First-principles data

[r²SCAN] TaSi2C3 (space group P3m1): lattice constant a = 3.164 Å, lattice constant c = 8.050 Å, density = 6.500 g/cm³, mean distance to the nearest neighbour = 1.931 Å, shortest distance from C to its first shell of neighbours = 1.905 Å, longest distance from C to its first shell of neighbours = 2.163 Å